crystal  symmetry  method  computed band gap [eV]
GeSn5C2  Pm  HSE06  0.00
La2CaO4  Fd-3m, No. 227  CAM-B3LYP  8.48
BNH2  P43212, No. 96  non-SCC DFTB+LJ (tight binding)  5.95
Hg3BiI3  Pm  LDA  0.00